{"formula": "lithium cadmium chloride (Li2CdCl4)", "sg": "Fd-3m, no. 227", "xc": "DFT-PBEsol", "calculated electronic band gap [eV]": 3.6}